DFT results

reaction chain-C6* → 2 CCC* on Ni-terminated δ-Ni2Si(100) (axes b < a < c), chain-C6: a chain of bare carbon atoms / RPBE//rev-vdW-DF2 (remark: the surface itself rearranges; a much lower path may exist) / activation barrier from the adsorbed reactant: 2.29 eV
CH3C(C)CH2* → CH3C(C)CH* + H* step on the Al-terminated γ-TiAl(110) slab / RPBE//rev-vdW-DF2 / activation barrier from the adsorbed reactant: 0.93 eV